First-principles data

Formula  Symmetry  Case  Functional  Remark  E_vac − E_VBM [eV]  observed
InYSe₂(11-20) surface  R3m, No. 160  8.1 Å thick film  LDA  -  4.82  -
mercury selenide (HgSe)  Pmn2₁, No. 31  (110) slab, 7.8 Å thick film  LDA  -  5.62  HgSe (F-43m): ionisation energy 5.8 eV (photoelectric threshold)
IrAsTe(010) surface  Pca2₁, No. 29  6.2 Å thick film  r²SCAN+D3(BJ)  -  5.29  -
ScAsSe(001) surface  Pnma, No. 62  18.1 Å thick film  HISS  -  5.25  -
ZnCd₃Se₃Te(010) surface  Cm, No. 8  4.3 Å thick film  r²SCAN+rVV10  -  6.08  -
cadmium cyanamide (CdCN₂)  R-3m, No. 166  (10-10) slab, 5.1 Å thick film  HISS  -  4.83  -
InSe₃  P1, No. 1  2D sheet, 2-layer-thick film  PBEsol+D3(BJ)  doubtful  4.83  -
ZrP₂O₆F₂  P-3m1, No. 164  2D sheet, layer number N = 1  PBEsol  -  7.62  -
InSbSe3  P3m1  sheet, 3 layers  HSE06+D3  doubtful  4.70  -
LaOH(110) surface  F-43m, No. 216  11.9 Å thick film  LDA  -  4.61  -
Ca2Hf3O8  C2/m  (110) surface, 5.5 Å film  r2SCAN  -  6.13  -
Al₂GaScO₆(10-10) surface  P-3m1, No. 164  10.9 Å thick film  PBEsol  -  6.10  -
tantalum nitride (TaN)  I4₁md, No. 109  (110) slab, 17.4 Å thick film  r2SCAN  -  3.11  -
Nb₃SBr₇  P3m1, No. 156  2D sheet, 3-layer-thick film  HSE06+D3(BJ)  doubtful: the run may have ended in a false, metastable or unconverged electronic or spin state  6.54  -
Ge2AlTaO6  -  Bi substituting for Ge in a sheet, 1 in 6  rSCAN  doubtful  3.69  -
SnHg₂SiAs₄(100) surface  I-4, No. 82  9.0 Å thick film  HISS  -  5.41  -
Bi₃SbSe₆(010) surface  P2₁/m, No. 11  4.1 Å thick film  HSE06  -  5.73  -
Al₂SrGe₂O₈(11-20) surface  P-3, No. 147  8.0 Å thick film  r²SCAN+D3(BJ)-ATM  -  5.92  -
CaSb(11-20) surface  R3m, No. 160  7.2 Å thick film  HISS  -  4.14  -
Cd4HgS3Te2  Cm  (010) surface, 6.5 Å film  r2SCAN  -  5.71  -
Li₂KAsBr₆(11-20) surface  R-3, No. 148  10.0 Å thick film  HSE06  -  7.24  -
ZnCsI₃(110) surface  C2/m, No. 12  8.2 Å thick film  r2SCAN  -  6.13  -
CuCa₂F₈(100) surface  C2/m, No. 12  4.4 Å thick film  PBEsol  -  6.53  -
Mg2PbS3  P-3m1  (11-20) surface, 3.8 Å film  r2SCAN  -  5.93  -
PbBrI(001) surface  Pnma, No. 62  10.6 Å thick film  PBEsol  -  6.38  -
Sn₂MnO₂Cl₂  C2/m, No. 12  2D sheet, 2-layer-thick film  rVV10  not the ground state  4.81  -
4H-germanium(10-11) surface  P6₃/mmc, No. 194  slab thickness 7.6 Å, H-passivated  r2SCAN  -  4.71  -
TiSiO4  -  (010) film, about 9 Å thick (on the ordered crystal's own axes)  r2SCAN  -  8.06  -
Zr₂HfSiC₄(11-20) surface  P3m1, No. 156  5.2 Å thick film  PBEsol  -  3.15  -
CeLi₂N₂(10-11) surface  P-3m1, No. 164  8.0 Å thick film  N12  -  2.89  -
Sr2TeH2  I4/mmm  (100) surface, 8.2 Å film  mBEEF  -  2.71  -
Al2S3  C2/m  (100) surface, 7.4 Å film  r2SCAN  -  6.48  -